{"compound": "wurtzite aluminum nitride", "space_group": "P63mc, hexagonal", "system": "point defect Ta_Al, charge 0, spin 1, about C3v symmetry, nucleus: N with 3 Al at 1.86 to 1.89 Å and 1 Ta at 2.04 Å, 2.04 Å from the atom with the most spin, mean of 3 alike", "method": "PBEsol on HSE06 geometries", "isotropic ¹⁴N hyperfine coupling a [MHz]": -1.17, "axial ¹⁴N hyperfine coupling b (A∥ = a + 2b) [MHz]": 1.29, "quadrupole coupling eQVzz/h of ¹⁴N [MHz]": 0.47, "net spin on the atom (in its Voronoi cell) [electrons]": 0.088}
{"compound": "wurtzite GaN", "space_group": "P63mc", "system": "Cd on Ga's site next to Zn on Ga's site, charge 0, spin 1, about C1 symmetry, nucleus: N with 2 Ga at 1.91 to 1.93 Å, 1 Zn at 2.02 Å and 1 Cd at 2.17 Å, with the most spin", "method": "DD-PBE0 on HSE06 geometries", "isotropic ¹⁴N hyperfine coupling a [MHz]": 8.78, "axial ¹⁴N hyperfine coupling b (A∥ = a + 2b) [MHz]": 11.6, "quadrupole coupling eQVzz/h of ¹⁴N [MHz]": 3.39, "net spin on the atom (in its Voronoi cell) [electrons]": 0.536}
{"compound": "h-boron nitride", "space_group": "P63/mmc, hexagonal", "system": "Si_B–C_B center, at the measured lattice, charge +1, spin 1/2, about C1 symmetry, nucleus: N with 2 B at 1.43 to 1.44 Å and 1 Si at 1.68 Å, 1.68 Å from the atom with the most spin", "method": "HSE06 hybrid DFT", "isotropic ¹⁴N hyperfine coupling a [MHz]": 18.1, "axial ¹⁴N hyperfine coupling b (A∥ = a + 2b) [MHz]": 3.84, "quadrupole coupling eQVzz/h of ¹⁴N [MHz]": -1.30, "field-gradient asymmetry η": 0.23, "net spin on the atom (in its Voronoi cell) [electrons]": 0.069, "net s spin on the atom (in its PAW sphere) [electrons]": 0.007}